| Crystal | Symmetry | System | Method | Result |
|---|---|---|---|---|
| CrTaC | P4/nmm | - | r2SCAN meta-GGA | formation enthalpy -0.43 eV per atom |
| MgCu$_2$SiTeSe$_3$ | Cm | - | r2SCAN meta-GGA | magnetic moment per atom 0.00 μ_B/atom |
| Al2TiS4 | Pnma | - | HSE06+D3 | calculated direct gap E$_g$^dir 1.59 eV; mass density 2.99 g/cm3 |
| Ti2In | P63/mmc | - | DFT (PBEsol) | formation enthalpy -0.15 eV per atom |
| TiAlS$_3$ | Fddd | - | r2SCAN+rVV10 | magnetic moment per atom 0.00 μ_B/atom |
| TiHf$_2$O$_5$ | P-1 | - | r2SCAN+U | mass density 7.98 g/cm3; E$_{hull}$ (compound itself excluded from the hull) 101 meV per atom |
| In$_3$C | P2$_1$/m | - | r2SCAN meta-GGA | formation enthalpy 0.02 eV per atom |
| Mo$_2$Nb$_2$Ba$_3$O$_{12}$ | I-42d | double counting: following, bands: r2scan, kelvin: 600 | r2SCAN+DMFT at 600 K, paramagnetic | DMFT-calculated electronic gap of the paramagnet 0.0 eV; effective mass enhancement from dynamical mean-field theory 1.40; linear specific-heat coefficient γ (DMFT, per f.u.) 18.4 mJ/(mol K²); largest long-lived local moment along one axis in paramagnetic DMFT 0.40 μ_B; largest single-axis instantaneous local moment from dynamical mean-field theory 1.74 μ_B |
| Au$_2$Co$_2$O$_5$ | C2/m | - | r2SCAN+U | mass density 9.22 g/cm3; E$_{hull}$ (compound itself excluded from the hull) 55 meV per atom; electronic DOS g(E$_F$) 0.15 per eV per atom |
| D03 CoFe$_3$ | - | - | r2SCAN meta-GGA | mass density 8.22 g/cm3; E$_{hull}$ (compound itself excluded from the hull) 17 meV per atom; E$_{coh}$ 4.79 eV per atom; electronic DOS g(E$_F$) 0.32 per eV per atom |
| Cd$_4$Hg$_8$Ag$_2$Pd$_4$S$_3$ | P-4m2 | - | r2SCAN+rVV10 | magnetic moment per atom 0.00 μ_B/atom |
| Tl$_2$Sb$_4$Te | R-3m | - | r2SCAN+rVV10 | formation enthalpy -0.11 eV per atom |